With HSE06+D3, we obtain for triclinic C6H6Al2F2O4 (P-1, No. 2) a ρ_calc of 1.849 g/cm3, a mean nearest-neighbour (NN) spacing of 1.203 angstrom, an a-axis length of 4.937 angstrom, a unit-cell parameter b of 5.158 angstrom, a unit cell dimension c of 8.572 angstrom and a ⟨d⟩ from the Al site to its 2 NNs of 1.775 angstrom.
Experimentally, PdSe (P42/m) has a density of 7.8 g/cm³. Calculations on hexagonal palladium(II) selenide (P63mc, No. 186) with r2SCAN+rVV10 yield a ρ_calc of 7.171 g/cm3, a mean nearest-neighbour (NN) spacing of 2.435 angstrom, an a-axis length of 3.681 angstrom, a unit cell dimension c of 7.315 angstrom and a shortest distance between palladium and a neighbouring atom of 2.435 angstrom.
With rVV10, we obtain for monoclinic NbZrSe2Te2 (C2/m, No. 12) a ρ_calc of 6.118 g/cm3, a mean nearest-neighbour (NN) spacing of 2.736 angstrom, an a-axis length of 14.66 angstrom, a unit-cell parameter b of 3.750 angstrom, a unit cell dimension c of 6.511 angstrom and an angle β between the conventional lattice vectors a and c of 115.0 degrees.
With r2SCAN+D3(BJ), we obtain for tetragonal BaLa2Nb2O9 (I4/mmm, No. 139) a ρ_calc of 6.298 g/cm3, a mean nearest-neighbour (NN) spacing of 2.121 angstrom, an a-axis length of 3.984 angstrom, a unit cell dimension c of 24.75 angstrom and a ⟨d⟩ from the La site to its 4 NNs of 2.347 angstrom.
With HSE06, we obtain for monoclinic ordered Mg0.5Hg0.5Se (Cm, No. 8) a ρ_calc of 5.702 g/cm3 and a mean nearest-neighbour (NN) spacing of 2.604 angstrom.
As measured, unstrained MnSi (P213) has a density of 5.9 g/cm³ (given as specific gravity). Calculations on B20 MnSi (P213) (+0.5% biaxial strain in the (110) plane) with PBEsol yield a ρ_calc of 6.075 g/cm3, a mean nearest-neighbour (NN) spacing of 2.272 angstrom, a min. Si–1NN distance of 2.267 angstrom, a first-shell Si bond distance (max.) of 2.785 angstrom and a perpendicular strain ε⊥ along the (110) normal of -0.276 %.
Calculations on monoclinic In2WO6 (C2/m, No. 12) with PBEsol yield a ρ_calc of 7.606 g/cm3, a mean nearest-neighbour (NN) spacing of 1.981 angstrom, an a-axis length of 15.89 angstrom, a unit-cell parameter b of 3.636 angstrom, a unit cell dimension c of 8.156 angstrom and an angle β between the conventional lattice vectors a and c of 109.2 degrees.
Calculations on tetragonal Mg2CuAlTe4 (I-42m, No. 121) with r²SCAN yield a ρ_calc of 4.424 g/cm3, a mean nearest-neighbour (NN) spacing of 2.666 angstrom, an a-axis length of 6.230 angstrom, a unit cell dimension c of 12.56 angstrom and a ⟨d⟩ from the Te site to its 4 NNs of 2.707 angstrom.
Calculations on In2B2As3P (Fmm2) with r²SCAN yield a ρ_calc of 5.349 g/cm3, a mean nearest-neighbour (NN) spacing of 2.222 angstrom, an a-axis length of 7.385 angstrom, a unit-cell parameter b of 7.460 angstrom, a unit cell dimension c of 11.43 angstrom and a ⟨d⟩ from the P site to its 2 NNs of 2.061 angstrom.
Calculations on monoclinic Hg4Te2SSe (Cm, No. 8) with PBEsol yield a ρ_calc of 7.874 g/cm3, a mean nearest-neighbour (NN) spacing of 2.657 angstrom, an a-axis length of 16.40 angstrom, a unit-cell parameter b of 4.438 angstrom, a unit cell dimension c of 7.658 angstrom and an angle β between the conventional lattice vectors a and c of 117.8 degrees.
Calculations on BaSrHgGe (F-43m) with r²SCAN yield a ρ_calc of 6.444 g/cm3, a mean nearest-neighbour (NN) spacing of 3.467 angstrom, an a-axis length of 8.008 angstrom and a ⟨d⟩ from the Ge site to its 8 NNs of 3.467 angstrom.
With r²SCAN, we obtain for trigonal Ba3P2O2Te6 (P-3m1, No. 164) a ρ_calc of 4.644 g/cm3, a mean nearest-neighbour (NN) spacing of 2.262 angstrom, an a-axis length of 7.974 angstrom, a unit cell dimension c of 8.256 angstrom and an average first-shell bond length around the Te site of 2.460 angstrom.